DFT results

* Zr<sub>4</sub>TiPt (Amm2): MS-B86bl (remark: doubtful: it includes the strain energy of another functional's geometry) energy of mixing from Ti5Pt and Zr5Pt in the Cmmm structure 20.80 meV/atom